Computed values

crystal	symmetry	system	theory	remark	result
gas-phase formation of SiH(NH2)3 and HCl from SiHCl(NH2)2 and NH3 by protonolysis	-	-	PBE0-D3(BJ)//ωB97X-D3(BJ)	-	ΔH_rxn at 298 K 46.9 kJ/mol
Co	P63/mmc	cleavage through a sheet of Hf on Co sites in the (0001) plane, 4.78 Hf per nm² or 1 per 4 primitive cells of the plane, neutral cell, cut between atomic planes 1.98 Å apart, with Hf on the relaxed surface after cleaving	DFT (PBEsol)	-	electron work function (of the face with Hf) 3.90 eV
O-precovered Ru(0001) (0.25 ML, hcp sites, 2×2)	-	Cl atom (in CH3ClSi; bonded to Si, and to Ru of the surface) of reacted SiMeCl3 (split into CH3ClSi (on O and Ru) and 2 × Cl (on Ru)), adsorbed at an areal density of 0.99/nm²	RPBE ΔSCF on r2SCAN+rVV10 geometries	not checked against measurements; other products may be lower	core-level Cl 2p3/2 binding-energy shift (relative to Cl bonded to Si in gaseous SiMeCl3, after adding the adsorbate-free surface's work function) -2.37 eV
α-cristobalite SiO2(101) with a single-silanol density of 4.9 nm⁻²	-	band of the bend of CH bonded to two C and Hf (mixed with the C-C stretch of CH bonded to two C and Hf; the 2nd highest in wavenumber of 7 such; 2 modes per cell) at the reacting site after the step O-H* + Hf(MeCp)2Me(OMe) → O-Hf(MeCp)Me(OMe)* + MeCpH, lateral cell size 1.6 nm²	rev-vdW-DF2	such values missed their lab check in r2SCAN+rVV10; the product may have lower forms	harmonic vibrational frequency (intensity-weighted average) 1230 1/cm
monoclinic zirconium oxide	-	complex formed by a C-for-O substitution and a Mg-for-Zr substitution (C_O–Mg_Zr), charge 0, spin 1, on the O site with 3 Zr at a mean 2.09 Å, about C1 symmetry, nucleus: O with 1 C at 1.32 Å, 1 Mg at 2.16 Å and 2 Zr at 2.21 to 2.75 Å, 1.32 Å from the atom with the most spin	HSE06 hybrid DFT	-	smallest-magnitude principal value of the ¹⁷O hyperfine tensor 11.4 MHz; ¹⁷O principal hyperfine coupling constant (middle by magnitude) -21.0 MHz; ¹⁷O principal hyperfine coupling constant (largest in magnitude) -30.9 MHz; A_iso^core(¹⁷O) 19.6 MHz
clean anatase TiO2(101) surface	-	C atom (in C6H14N; bonded to H, N and 2 C; C-N 1.47 Å, C-C 1.53 to 1.54 Å) of the adsorbed product of the step SiH3* → SiH2* + H* (earlier: SiH3(NiPr2) dissociates at its bond to NiPr2), adsorbed at an areal density of 0.86/nm²	HSE06 ΔSCF on r2SCAN+rVV10 geometries	its lab check passed, but had no case like this; the product may have lower forms	E_B(C 1s) (adsorbate-free surface E_vac = 0, calibrated to one experimental line) 290.85 eV
wurtzite AlN	P63mc	C on N's site next to Mg on Al's site, charge 0, spin 1, about Cs symmetry, nucleus: N with 4 Al at 1.89 to 1.90 Å, 2.94 Å from the atom with the most spin	r2SCAN on HSE06 geometries	the ground state is unsure; in a test radical the isotropic part was over 25% off the all-electron value	¹⁴N isotropic hyperfine coupling constant 2.89 MHz; ¹⁴N dipolar HFCC A_dip (A∥ = A_iso + 2A_dip) 1.30 MHz
(001)-oriented ferroelectric KNbO3 film (P4mm) sandwiched between short-circuited VN(001) electrodes	-	16 cation planes thick, ending in NbO2 below and KO above, rock-salt VN strained to fit the film, started as one domain, polarized toward the top interface, polarity named as it started	r2SCAN+rVV10	not checked against measurements; the film split into two opposed domains, so its polarization and field are only means; carriers spilled into the film in r2SCAN+rVV10, so barriers and fields reflect a pinned band edge, not the interface; rough, as the potential in the film isn't linear	electric displacement at the centre of the film -1.9 μC cm⁻²